DFT results

[HISS] Al₄BaO₇ (space group P6₃/m, hexagonal): second-order elastic constant C44 = 93.57 GPa, highest phonon frequency at q = 0 for the cell used in the calculation = 904.2 cm-1, νH = 0.263, longitudinal sound speed in the polycrystalline material = 8.431 km s⁻¹, isotropic aggregate VS = 4.783 km s⁻¹, Debye temperature derived from elastic moduli = 703.4 K
[PET-OMAD-S (machine-learned potential)] Pt₃SrSi₂ (space group P6/mmm, hexagonal): second-order elastic constant C44 = 48.44 GPa, νH = 0.331
[MACE-MPA-0 (machine-learned potential)] CoAuSn4 (space group P4/mmm): second-order elastic constant C44 = 14.45 GPa, νH = 0.370, longitudinal sound speed in the polycrystalline material = 3.491 km s⁻¹, isotropic aggregate VS = 1.587 km s⁻¹, Debye temperature derived from elastic moduli = 187.4 K
[PET-OMat-S+D3(BJ) (machine-learned potential)] VScYAsO₈ (space group I4̄m2, tetragonal): second-order elastic constant C44 = 47.68 GPa, highest phonon frequency at q = 0 for the cell used in the calculation = 910.5 cm-1, mixing enthalpy with respect to I4̄m2 Y₂VAsO₈ and I4̄m2 Sc₂VAsO₈ = 27.53 meV/atom, νH = 0.331, longitudinal sound speed in the polycrystalline material = 6.997 km s⁻¹, isotropic aggregate VS = 3.516 km s⁻¹
[PET-OMAD-S (machine-learned potential)] AlWN₂ (space group P3m1, trigonal): second-order elastic constant C44 = 65.70 GPa, νH = 0.357, longitudinal sound speed in the polycrystalline material = 6.231 km s⁻¹, isotropic aggregate VS = 2.941 km s⁻¹, Debye temperature derived from elastic moduli = 442.2 K
[PET-OMat-S (machine-learned potential)] TiCoAl2 (space group R-3m) (remark: doubtful: the cell is unstable against strain in DFT): second-order elastic constant C44 = 45.90 GPa, νH = 0.341, longitudinal sound speed in the polycrystalline material = 6.028 km s⁻¹, isotropic aggregate VS = 2.958 km s⁻¹, Debye temperature derived from elastic moduli = 405.5 K
[PET-MAD-S 1.6 (machine-learned potential)] La₂Mg₃Ba (space group P4/mmm, tetragonal): second-order elastic constant C44 = 23.39 GPa, νH = 0.267, longitudinal sound speed in the polycrystalline material = 3.357 km s⁻¹, isotropic aggregate VS = 1.894 km s⁻¹, Debye temperature derived from elastic moduli = 192.6 K
[SevenNet-0 (machine-learned potential)] Ga₃AlPd₂Sc₃ (space group P6̄, hexagonal): second-order elastic constant C44 = 28.40 GPa, highest phonon frequency at q = 0 for the cell used in the calculation = 236.8 cm-1, νH = 0.418, longitudinal sound speed in the polycrystalline material = 4.140 km s⁻¹, isotropic aggregate VS = 1.553 km s⁻¹, Debye temperature derived from elastic moduli = 200.7 K
[GGA-PBEsol] ZnPdZrMg (space group F4̄3m, cubic): second-order elastic constant C44 = 66.42 GPa, νH = 0.326, longitudinal sound speed in the polycrystalline material = 4.977 km s⁻¹, isotropic aggregate VS = 2.529 km s⁻¹, Debye temperature derived from elastic moduli = 328.5 K
[SevenNet-l3i5 (machine-learned potential)] IrRu₂O₆ (space group P3̄m1, trigonal): second-order elastic constant C44 = 104.7 GPa, νH = 0.357, longitudinal sound speed in the polycrystalline material = 6.431 km s⁻¹, isotropic aggregate VS = 3.034 km s⁻¹, Debye temperature derived from elastic moduli = 477.5 K
[PET-OMat-S (machine-learned potential)] AgPd₂Hf (space group P4/mmm, tetragonal): second-order elastic constant C44 = 54.90 GPa, νH = 0.367
[PET-OMat-S (machine-learned potential)] In₃CuCa₃Si₂ (space group P6̄2m, hexagonal): second-order elastic constant C44 = 41.94 GPa, νH = 0.211, longitudinal sound speed in the polycrystalline material = 4.599 km s⁻¹, isotropic aggregate VS = 2.782 km s⁻¹, Debye temperature derived from elastic moduli = 322.8 K